Computed values

crystal, symmetry, system, theory, remark, result
MoUC₂, Pnma, "tungsten-on-molybdenum substitution, 12.5% W", r2SCAN, -, density of states within about 0.4 eV of the Fermi energy 0.939 states/eV per atom
TiCo2Pt, P42/mmc, -, r2SCAN, doubtful, density of states within about 0.4 eV of the Fermi energy 0.534 states/eV per atom; spin polarisation in the vicinity of the Fermi level -80.14 %; maximum atom-resolved spin moment 1.341 μB
Cu₂ZrCa, P4/mmm, "titanium-on-zirconium substitution, 1 in 8", r2SCAN, -, density of states within about 0.4 eV of the Fermi energy 0.701 states/eV per atom; spin polarisation in the vicinity of the Fermi level 8.85 %; net μ_spin per cell 3.296 μB; maximum atom-resolved spin moment 0.596 μB
SrCa3Rh, P-1, "neutral Ca vacancy (10-fold site), 30-atom cell", r²SCAN+SOC, -, density of states within about 0.4 eV of the Fermi energy 0.660 states/eV per atom
Ti₉Ge₂Te₁₆, Cm, close pair, r²SCAN+rVV10, -, density of states within about 0.4 eV of the Fermi energy 0.472 states/eV per atom; defect pairing energy (negative when pairing is favourable) 0.042 eV
In₆SrBa₄, P-6m2, "neutral indium vacancy (5-fold site), 33-atom cell", r2SCAN, -, density of states within about 0.4 eV of the Fermi energy 0.582 states/eV per atom
Bi₂Pd₄Sr₃Sb₂, P-3m1, "lead-on-bismuth substitution, 1 in 8", AM05, -, density of states within about 0.4 eV of the Fermi energy 0.360 states/eV per atom
BiIn₅Ag₂Ni₂, P3m1, "gallium-on-indium substitution (6-fold site), 1 in 15", HSE06, -, density of states within about 0.4 eV of the Fermi energy 0.342 states/eV per atom
Ga₂Mn₂Se₅, -, 2D form, LDA, not the ground state, density of states within about 0.4 eV of the Fermi energy 0.309 states/eV per atom; spin polarisation in the vicinity of the Fermi level -12.51 %; maximum atom-resolved spin moment 4.095 μB
hexagonal Laves phase V₂Ta, -, -, r2SCAN, -, density of states within about 0.4 eV of the Fermi energy 0.983 states/eV per atom
Zr5Sn4, P63/mcm, "Pb substituting for Sn (8-fold site), 6.25% Pb", optB88-vdW, -, density of states within about 0.4 eV of the Fermi energy 0.619 states/eV per atom
CuIr₃, C2/m, -, r²SCAN+SOC, -, density of states within about 0.4 eV of the Fermi energy 0.866 states/eV per atom
CoRhW₂, I4/mmm, "aluminum-on-cobalt substitution, 1 in 8", HSE06, -, density of states within about 0.4 eV of the Fermi energy 0.402 states/eV per atom
V₂TaTiO₆, R3, "neutral interstitial lithium atom, 40-atom cell", r2SCAN, -, density of states within about 0.4 eV of the Fermi energy 0.279 states/eV per atom; spin polarisation in the vicinity of the Fermi level -18.15 %; net μ_spin per cell 19 μB; maximum atom-resolved spin moment 2.132 μB
ScBaP₂O₈, P-3m1, "silicon-on-phosphorus substitution, 1 in 6", r2SCAN, -, density of states within about 0.4 eV of the Fermi energy 0.703 states/eV per atom
Ga₃CuHf₃, C2/m, "tantalum-on-hafnium substitution (9-fold site), 16.7% Ta", HSE06, -, density of states within about 0.4 eV of the Fermi energy 0.399 states/eV per atom